DFT results

Compound; Space group; System; Functional; Result
Rb₂SiP₂; Ibam; -; LAK; "mass per unit volume 2.92 g/cc; energy relative to competing phases -114 meV per atom"
HfZr₂C₃ (hafnium zirconium carbide); P3̄m1; compare: mixture; RPBE; GGA-RPBE energy gap 0.00 eV
SrIn2P2; P63/mmc; -; r²SCAN+rVV10; B0 59 GPa
Mg-Co-Ga compound MgCoGa; Imma; (121)-oriented surface; DFT (r2SCAN); surface formation energy 1.30 J m⁻²
La₃YO₆ (lanthanum yttrium oxide); R3̄; -; SCAN; net magnetic moment μ 0.00 μB per atom
Lu3Y; P63/mmc; -; DFT (r2SCAN); net magnetic moment μ 0.61 μB per atom
copper(II) iodate; P2₁/m; -; hybrid DFT (HSE06); calculated Eg 3.45 eV
GaV₂MoO₆ (gallium vanadium molybdenum oxide); R3; -; DFT (r2SCAN); E_form -2.25 eV/atom
chalcopyrite-type CuPN₂; -; -; r²SCAN+rVV10; E_form -0.33 eV/atom
Ba-Sn-Bi compound Ba₂Sn₂Bi; Cmmm; -; r²SCAN, harmonic; "frequency of the lowest-lying optic mode at the Brillouin-zone centre (r²SCAN, imaginary taken as negative) 35 cm⁻¹; max. phonon frequency at q = 0 (r2SCAN, without NAC) 165 cm⁻¹; lowest wavenumber of the cell-doubling phonons calculated with r2SCAN (negative if imaginary) 15 cm⁻¹; largest imaginary phonon frequency (r2SCAN, given as negative, 0 if none) 0 cm⁻¹; ω_max (r2SCAN) 165 cm⁻¹; r²SCAN mean phonon frequency 76 cm⁻¹"
NiGeO₃; R3̄; -; r²SCAN+U; E_form -1.66 eV/atom
Mg2SiO4; Cmc21; (130) surface; DFT (r2SCAN); surface formation energy 0.88 J m⁻²
alpha-SrCN2; Pnma; -; derived from diffusion Monte Carlo on cohesion (with LDA's fixed nodes) and from the RPA on formation and cohesion (on r²SCAN's orbitals); cohesive-energy deficit in the random-phase approximation (RPA) 0.22 eV/atom
Sr₂OTe; P4/nmm; -; hybrid DFT (HSE06); volume per atom 27.2 Å^3/atom
Rh₄Zn₃As (rhodium zinc arsenide); Im3̄m; -; r²SCAN+rVV10; B0 213 GPa
Tl₂SnSb₂S₆; P3̄; -; HSE06 with spin-orbit coupling; "offset of the lowest direct bandgap above the fundamental bandgap (HSE06 hybrid functional with spin–orbit interaction) 0.16 eV; HSE06 energy gap without minus with spin-orbit interaction 0.03 eV"